Computed values

EuIr2C2 (space group Fddd) by PBE+U -> unit cell dimension a 6.288 Å, lattice parameter b 9.591 Å, cell parameter along the c axis 9.774 Å
Lu2TiCoO6 (space group Fm-3m) by DFT (PBEsol) -> volumetric mass density 8.684 g/cm^3, average distance from each atom to its closest neighbor 2.023 Å, unit cell dimension a 7.505 Å, average nearest-neighbor distance at the 12-coordinate Lu site 2.654 Å
In2AlBN4 (space group Pm) by DFT-LDA -> effective mass of electrons 0.21 m_0
In2GaTe2Se (space group P3m1) by DFT (PBEsol) -> average volume per atom 26.2 Å^3/atom
NiHgAl4 (space group R-3m), ε_biax = -2% in the (0001) plane by DFT (PBEsol) -> unit cell dimension a 4.054 Å, cell parameter along the c axis 21.57 Å, volumetric mass density 5.958 g/cm^3, average distance from each atom to its closest neighbor 2.427 Å, minimum first-shell distance around Hg 2.658 Å, longest center-to-vertex distance in the Hg coordination polyhedron 2.879 Å
Ag3Zn3Sn2 (space group Pm), ε_biax = +0.5% in the (010) plane by MACE-MPA-0 (machine-learned potential) -> ΔE vs. the undeformed cell 0.117 meV/atom, average in-plane normal stress (+ tensile, − compressive) 0.185 GPa
Sn4SSe3 (space group P4/mmm) by DFT (PBEsol) -> average volume per atom 25.6 Å^3/atom
bismuth ferrite (space group R3c), ε_biax = +2% in the (10-10) plane, all other strains zero by HSEsol -> max. atomic spin moment ms 3.978 Bohr magnetons [expt.: unstrained BiFeO3 (R3c): ordered moment = 3.75 μB (for Fe)]
Sb2SeTe2, sheet, +1.5% biaxial strain in its plane by HSE06@PBE (remark: doubtful) -> EA 4.61 eV
bismuth antimonide (space group R3m) by r2SCAN+rVV10 (remark: doubtful: it includes the strain energy of another functional's geometry) -> formation energy per atom -0.01 eV per atom
M-type LuTaO4 (space group C2/c) by MACE-MPA-0 (machine-learned potential) -> energy relative to the Pc phase -10.26 meV/atom
VWSe4 (space group P-6m2), in the TaWSe4 lattice by DFT (PBE) -> electronic DOS in a window of about ±0.2 eV centered on the Fermi energy 0.181 states/eV per atom, electron spin polarization in an energy window around EF -43.25 %, max. atomic spin moment ms 1.246 Bohr magnetons
B4N3P (space group Pmm2) by r2SCAN meta-GGA (remark: doubtful: it includes the strain energy of another functional's geometry) -> formation energy per atom -0.56 eV per atom
Cd5Zn3S8 (space group Cm) by DFT (PBE) -> effective mass of electrons 0.13 m_0
1T-HfSe2 (space group P-3m1), -4.5% biaxial strain in the (0001) plane by PBE+D3(BJ) -> average volume per atom 22.5 Å^3/atom
Ge3Si7 (space group Cm) by GFN1-xTB (tight binding) -> lowest zone-center optical phonon frequency (negative if imaginary) 77.90 cm⁻¹
Ag3PO4 (space group C2/c), +1% biaxial strain in the (010) plane by DFT (PBE) -> unit cell dimension a 10.37 Å, lattice parameter b 4.933 Å, cell parameter along the c axis 10.18 Å, volumetric mass density 5.969 g/cm^3, average distance from each atom to its closest neighbor 1.830 Å, minimum first-shell distance around P 1.565 Å [expt.: unstrained Ag3PO4 (P-43n): density = 6.37 g/cm³]
Hf2VCN2 (space group Imm2), ε_biax = -4.5% in the (010) plane by r2SCAN meta-GGA (remark: not the ground state; doubtful) -> unit cell dimension a 2.998 Å, lattice parameter b 4.557 Å, cell parameter along the c axis 8.974 Å, volumetric mass density 12.14 g/cm^3, average distance from each atom to its closest neighbor 2.086 Å, minimum first-shell distance around Hf 2.110 Å
iron monosilicide (space group P213), in the RuSi lattice by SCAN -> electronic DOS in a window of about ±0.2 eV centered on the Fermi energy 0.770 states/eV per atom, electron spin polarization in an energy window around EF -45.23 %, max. atomic spin moment ms 2.008 Bohr magnetons
Nb6AlSb (space group Pm-3), +0.5% [111] uniaxial strain by PET-MAD-S 1.6 (machine-learned potential) -> ΔE vs. the undeformed cell 0.179 meV/atom, stress along the uniaxial loading direction (positive for tension) 0.701 GPa
Cr2PSi (space group P-6m2) by DFT (PBE) -> volumetric mass density 5.478 g/cm^3, average distance from each atom to its closest neighbor 2.324 Å, unit cell dimension a 2.988 Å, cell parameter along the c axis 6.392 Å, average nearest-neighbor distance at the 6-coordinate Si site 2.409 Å
Hf3NbN4 (space group R-3m), ε_biax = -3% in the (0001) plane by RPBE (remark: doubtful) -> electronic DOS in a window of about ±0.2 eV centered on the Fermi energy 0.357 states/eV per atom
BiSbS3, sheet by DFT (PBEsol) (remark: doubtful) -> EA 5.44 eV
SrZnOTe (space group Cmcm) by DFT (PBE) -> effective mass of electrons 0.27 m_0
ScSb3SeTe5, sheet by HSEsol -> calculated band-gap energy 1.10 eV
Mg2CdHgTe4 (space group Cm), ε_biax = +0.75% in the (001) plane by DFT (PBEsol) -> longest center-to-vertex distance in the Te coordination polyhedron 2.838 Å, (001) out-of-plane strain -0.924 %
wurtzite BeO (space group P63mc), +3.38% shear strain between [0001] and [11-20] by GW (G0W0 from PBE) -> calculated lowest direct bandgap 10.26 eV [expt.: unstrained BeO (P63mc): band gap = 10.6 eV]
Mn2NH (space group R-3m) by HSEsol -> max. atomic spin moment ms 2.921 Bohr magnetons
CdAsTe3 (space group C2/m), -2% biaxial strain in the (001) plane by PBE+D3(BJ) -> calculated band-gap energy 0.00 eV
InAlSb2 (space group Cm) by DFT (PBEsol) -> average volume per atom 25.3 Å^3/atom
Cu3Cl2Br (space group I4/mmm) by GFN1-xTB (tight binding) -> average volume per atom 17.8 Å^3/atom
Ge7Si3 (space group R3m), at 0.5 GPa by MACE-MPA-0 (machine-learned potential) -> average volume per atom 22.2 Å^3/atom